First-principles data

Task: estimate the PBEsol on HSE06 geometries result for the Pb_Hf defect in monoclinic HfO2 (spin-1/2 center with charge +1 and roughly C1 symmetry).
Answer: net spin on all the Hf atoms -0.05 electrons, net spin on all the O atoms 1.05 electrons and net spin on all the Pb atoms 0.00 electrons

Task: estimate the HSE06 result for the (V_Hf–W_Hf) defect complex in ordered Hf0.5Zr0.5O2 (Pc) (polar orthorhombic polymorph, (001) planes occupied alternately by hafnium and zirconium, defect with net charge -1, electron spin 1/2 and symmetry close to C1) (remark: this charge is never the stable one).
Answer: net spin on all the Hf atoms -0.01 electrons, net spin on all the O atoms 1.02 electrons, net spin on all the W atoms 0.00 electrons and net spin on all the Zr atoms -0.01 electrons

Task: estimate the HSE06 result for Hf on La's site next to Hf on La's site in hexagonal La2O3 (P-3m1) (charge +1, spin 1/2, about C1 symmetry) (remark: this charge is never the stable one).
Answer: net spin on all the Hf atoms 0.13 electrons, net spin on all the La atoms 0.41 electrons and net spin on all the O atoms 0.46 electrons